First-principles data

We ran DFT (r2SCAN) on hexagonal LiRaF$_{3}$ [P6$_{3}$/mmc] and found that its ε$_{∞}$ is 2.54, its lowest optical phonon frequency at Γ is 66 cm^-1 and its highest zone-centre vibrational frequency including the LO shift is 504 cm^-1.